Computed values

compound	symmetry	case	functional	remark	result
In₁₂Se₃S	R-3m, No. 166	-	HSE06	-	density of states within about 0.4 eV of the Fermi level 0.327 states/eV per atom; energy of mixing from In3Se and In3S in the R-3m structure 2.344 meV/atom
NaP	P2₁2₁2₁, No. 19	(001)-oriented surface, 15.1 Å thick layer	r2SCAN+rVV10	-	electron affinity 1.3 eV
Sc₂ZrAlC	P4/mmm, No. 123	B_C center, sublattice concentration 1/6	r²SCAN	-	substitution energy 1.4 eV
Fe3Co	P4/nmm	(100) surface, 5.6 Å film	EAM (force field)	-	surface energy 1.8 J/m²
Ca₂Ni₂Ge	C2/c, No. 15	(100)-oriented surface, 8.9 Å thick layer	SevenNet-l3i5 (machine-learned potential)	-	surface energy 0.6 J/m²
Ba₂IrCu	R3m, No. 160	-	r²SCAN	-	lattice constant a 4.389 Å; lattice constant c 25.45 Å
Ti₄W	P2₁/m, No. 11	-	r²SCAN	-	density of states within about 0.2 eV of the Fermi level 1.233 states/eV per atom
WMoS2Se2	-	N substituting for S (next to 2 Mo and 1 W) in a sheet, 1 in 12	HSE06	doubtful	ionization potential 5.4 eV
RuIrCo₄	Amm2, No. 38	(010)-oriented surface, 6.5 Å thick layer	PBEsol	-	work function 4.6 eV
Ta₃Ru	Fm-3m, No. 225	Ag_Ru center, sublattice concentration 1/8	HSE06	doubtful	substitution energy 2.9 eV
BaY₃Ru	P6₃/mmc, No. 194	-	rMS-RPBEl	-	density of states within about 0.4 eV of the Fermi level 0.973 states/eV per atom
GaAlP₂	R-3m, No. 166	-	r²SCAN	-	formation energy -0.4 eV per atom
thortveitite-type Sc₂Ge₂O₇	-	Ti_Ge center, sublattice concentration 1/6	HSE06	-	calculated widest gap near the Fermi level 6.181 eV; calculated gap between filled and empty levels 6.181 eV
ZrV₂	P6₃/mmc, No. 194	Ti_V center (site 2 of 2), sublattice concentration 1/24	SOGGA	-	density of states within about 0.4 eV of the Fermi level 1.695 states/eV per atom
HfZrZn₄	F-43m, No. 216	Zn_Zr (q = 0) center, 24-atom supercell, referenced to the pure elements	PBEsol	-	formation energy 0.6 eV
Mo₂Se₃Te	P-1, No. 2	-	rVV10	-	formation energy -0.4 eV per atom
InAlBi₂	I-42d, No. 122	(110)-oriented surface, 9.3 Å thick layer	vdW-DF3-opt1	-	electron affinity 4.0 eV
Cu₄SnSb	F-43m, No. 216	Sb_Cu (q = 0) center, 24-atom host supercell	r²SCAN	-	mean outward shift of the defect site's first shell of neighbours 0.112 Å; largest shift of a host atom 0.428 Å
Ag₂Cu₅	I4/mmm, No. 139	(101)-oriented surface, 8.2 Å thick layer	LDA	-	density of states within about 0.2 eV of the Fermi level 0.298 states/eV per atom
AuCuIn₄	P4/mmm, No. 123	V_Au (q = 0) center, 24-atom host supercell	PBEsol	-	density of states within about 0.4 eV of the Fermi level 0.357 states/eV per atom
Hf4VC5	I4/mmm	neutral Hf vacancy (site 2 of 2), 50-atom cell	r²SCAN	-	mean outward shift of the defect site's first shell of neighbours 0.112 Å; largest shift of a host atom 0.215 Å
SrCaGe	P-62m, No. 189	-	HSE06	doubtful: the gap is so narrow that the bands may be inverted	hole mass (harmonic mean over directions) 0.074 m_e
Mg₄La₄N₄S₃O	Cm, No. 8	-	r²SCAN	-	formation energy -1.6 eV per atom
Sr₃Cd₄La	P4/mmm, No. 123	-	PBEsol	-	calculated band gap 0.0 eV
Zr₂Nb	P4/nmm, No. 129	(001)-oriented surface, 11.3 Å thick layer	HSE06	-	work function 3.2 eV
U₂RhC₂	I4/mmm, No. 139	(001)-oriented surface, 18.5 Å thick layer	PBEsol	-	mean distance to the nearest neighbour 2.202 Å; distance between the film's outermost nuclei 16.61 Å; shortest distance between two atoms 2.111 Å
HfTiNiSi₂	I-4m2, No. 119	(100)-oriented surface, 3.8 Å thick layer	HSE06	-	calculated smallest direct gap 0.282 eV
SrCaCoMoO₆	I-4, No. 82	-	r²SCAN	-	reflectance at 589 nm 16.45 %; refractive index at 589 nm 2.193; extinction coefficient at 589 nm 0.552; refractive index at 193 nm 1.674; extinction coefficient at 193 nm 0.858
LaCuS₂	P3m1, No. 156	(11-20)-oriented surface, 8.1 Å thick layer	HSE06	-	ionization potential 4.7 eV
MgIn2	C2/c	-	PBEsol	-	lowest optical phonon at the zone centre (negative if imaginary) 30.86 cm⁻¹
Cu₃O₂F₂	P2₁/c, No. 14	(010)-oriented surface, 12.0 Å thick layer	MS-B86bl	-	electron affinity 4.9 eV
Y₄CoCuS₂	Pm, No. 6	-	MACE-MPA-0 (machine-learned potential)	-	energy of mixing from Y2CuS and Y2CoS in the Cmcm structure 4.149 meV/atom